When Lu3InC [P6_3/mmc] is calculated with r²SCAN, the theoretical density is 9.76 g/cc, the E_compound − E_competing phases is 98 meV per atom, the cohesive energy (E_coh) is 5.21 eV per atom and the density of states at the Fermi level is 0.14 per eV per atom.
When EuPtTiTe5 [Pm] is calculated with r²SCAN (remark: the magnetic order is undecided), the largest atomic magnetic moment is 6.81 Bohr magnetons, the magnetization is 0.32 T, the absolute spin polarisation at the Fermi level is 91 % and the energy gain of the FM state over the most stable alternative spin configuration is 0.0 meV per magnetic atom.
When Ag2Ir2O5 [C2/m] is calculated with r²SCAN, the average volume per atom is 11.9 Å3/atom.
When SrTaSO7 [Cm] is calculated with r²SCAN (remark: the magnetic order is undecided), the largest atomic magnetic moment is 0.50 Bohr magnetons, the magnetization is 0.05 T and the energy gain of the FM state over the most stable alternative spin configuration is 0.0 meV per magnetic atom.